Computed values

With r²SCAN, we obtain for BaNi<sub>12</sub>B<sub>6</sub> (space group R-3m) (relaxed using the r2SCAN functional) a G/A (ballistic) across (0001) of 0.439 ×10¹⁵ S/m², a G/A (ballistic) across (10-10) of 0.495 ×10¹⁵ S/m², a G/A (ballistic) across (11-20) of 0.486 ×10¹⁵ S/m² and a G/A (ballistic) across (10-11) of 0.459 ×10¹⁵ S/m².

With RPBE//r²SCAN+rVV10, we obtain for MgO(100) from a bare start, with 0.7 O per nm² substituted, each by 2 Br (1.41 nm² supercell) a modification-induced vacuum level shift, measured against the potential deep inside the slab of 1.25 eV.

Calculations on Be<sub>In</sub> in ordered In<sub>0.125</sub>Al<sub>0.875</sub>N (space group Cm) (ordered alloy, chemical potentials referenced to the elemental phases) with HSE (remark: not checked against measurements) yield a ΔH<sub>f</sub> (E<sub>F</sub> = E<sub>VBM</sub> + E<sub>g</sub>/2) of -1.67 eV, a q minimizing the formation energy E<sub>f</sub>(q) at E<sub>F</sub> = E<sub>g</sub>/2 above the VBM of -1 e, a formation energy (charge 0, Fermi level at VBM) of -0.43 eV and a formation energy (charge -1, Fermi level at VBM) of 0.60 eV.

Calculations on a Zn atom (with a share of the trapped electrons; neighbours O at 1.98, 2.01 and 2.09 Å; nearest metal Zn at 2.57 Å; 4.43 Å from the defect) at interstitial H (charge -1; as a hydroxyl; nearest metals Zn at 2.5 Å, Zn at 2.5 Å, Zn at 2.5 Å, Zn at 2.6 Å and Zn at 3.1 Å) in a-InGaZnO (In:Ga:Zn = 1:1:4) with r²SCAN (remark: not checked against measurements; a learned potential made the glass; metals trap two of the electrons, and in HSE06 such forms are almost never as stable as charge +1; without the cell's charged background, about 0.2 eV higher per unit of positive charge; with the core hole its sign may differ) yield a Zn 1s binding energy shift in the initial-state approximation, relative to the Zn mean in the pristine film of 0.72 eV and an initial-state Zn 1s core-level binding energy shift relative to the same atom in the defect-free structure of 0.52 eV.

Calculations on wurtzite GaN containing 50 at.% scandium relative to total cations ((0001) film with ε<sub>xx</sub> = ε<sub>yy</sub> = -1% in the film plane, one Ga<sub>24</sub>Sc<sub>24</sub>N<sub>48</sub> SQS supercell, all dipoles reversed together via the layered hexagonal structure) with r²SCAN+rVV10 yield a c-axis spontaneous polarization, half the polarization change on switching of 108.2 μC/cm2, a mean anion displacement between the two polarization states, relative to the cations of 1.118 Å and an effective charge of an anion over its travel of -3.04 e.

With ωB97M-V//r²SCAN+rVV10 with a CCSD(T) cluster correction, we obtain for the reaction PH3(g) + H* → PH2* + H2(g) (exchange with a surface group; the two bonds swap partners) at a surface Si atom on strained Si(001)-2x1:H (−1.5% in-plane, negative for compression) (2.29 nm² supercell) (remark: not checked against measurements) an activation energy from the adsorbed state of 2.55 eV, a TS energy vs. separated reactants of 2.29 eV, a backward barrier from the adsorbed products of 2.58 eV and an overall kinetic barrier for reaction and desorption (largest cumulative climb between any state and a later one) of 2.55 eV.

Calculations on a C atom (bonded to N and 2 C; C-N 1.38 Å, C-C 1.40 Å) of intact adsorbed benzotriazole on dried amorphous SiO2, with strained, exposed Si and 1.4 free OH per nm² (coverage 0.69 per nm²) with HSE06 ΔSCF on r²SCAN+rVV10 geometries (remark: its lab check passed, but had no case like this; one small patch, and a learned potential made the glass; the surface is metastable, as it has a lower form) yield a C 1s BE (vs. E<sub>vac</sub> of the adsorbate-free surface, one-point calibration to experiment) of 292.81 eV.

Calculations on the reaction RuOF4(g) + 2 H2O(g) → Ru(s) + 3/2 O2(g) + 4 HF(g) with RPBE//rev-vdW-DF2 (remark: this method missed its lab check, putting depositions too far uphill) yield a reaction energy (electronic) of 2.49 eV, a reaction free energy at 200 °C with each gas at 1 bar of 0.77 eV, a reaction free energy at 300 °C with each gas at 1 bar of 0.44 eV and a reaction free energy at 400 °C with each gas at 1 bar of 0.10 eV.